Simulation summary

[PBE] SnGe4Te5 [Cm], +2.4% biaxial strain in the (001) plane: hole mass (harmonic mean over directions) = 0.125 m_e, energy relative to the unstrained cell = 7.342 meV/atom, mean in-plane stress, positive in tension = 1.454 GPa
[r²SCAN+D3(BJ)] C2Sc4SeTe [R3m, no. 160]: hole mass (harmonic mean over directions) = 0.850 m_e
[r²SCAN+D3(BJ)] GeN4Sn2 [P2_1/m, no. 11] (remark: doubtful): hole mass (harmonic mean over directions) = 4.875 m_e
[r²SCAN] BrKO4 [I4_1/a, no. 88]: hole mass (harmonic mean over directions) = 6.628 m_e
[GFN1-xTB (tight binding)] tungsten molybdenum sulfide (WMo3S8) [P-6m2, no. 187] (remark: doubtful: it relaxed to a cell whose proportions differ from the given one's by over 8%): hole mass (harmonic mean over directions) = 0.862 m_e
[PBEsol] KLi4NbO5 [P-1], +3% biaxial strain in the (001) plane, other dimensions held (remark: doubtful): hole mass (harmonic mean over directions) = 3.140 m_e
[r²SCAN+D3(BJ)] tin oxide (SnO2) [P3_121, no. 152], +1% equibiaxial strain in (10-10), other strain components zero (remark: doubtful): hole mass (harmonic mean over directions) = 3.867 m_e
[LDA (VWN)] LiAlBr4 [Cmmm]: hole mass (harmonic mean over directions) = 1.035 m_e
[PBE] In2STe [Cm, no. 8]: hole mass (harmonic mean over directions) = 0.885 m_e, energy relative to the Pmn21 order = -3.039 meV/atom
[LDA] YSb3Te6 [Cm], on the lattice of BiSb3Te6 (remark: doubtful: the gap is so narrow that the bands may be inverted): hole mass (harmonic mean over directions) = 0.157 m_e
[PBEsol] LiPb2O6I [Fm-3m] (remark: doubtful): hole mass (harmonic mean over directions) = 1.742 m_e
[revTPSS] Lu3NbO7 [Cmcm]: hole mass (harmonic mean over directions) = 2.126 m_e